Computed values

In1 Sn1 Te2 (space group P4/mmm, tetragonal) by mBEEF => volume 30.7 Å³/atom
Hf4 Rh1 Zr1 (space group P4/mmm, tetragonal) by PET-OMAD-S (machine-learned potential) => lowest optical phonon at the zone centre (negative if imaginary) 50.70 cm⁻¹
Tl1 Y3 (space group Pm-3m, cubic) by PBEsol => volume 27.4 Å³/atom
Mo1 Nb2 S8 Ta1 (space group Pmm2, orthorhombic) by HSE06+D3(BJ) (remark: doubtful: it includes the strain energy of another functional's geometry) => formation energy -1.18 eV/atom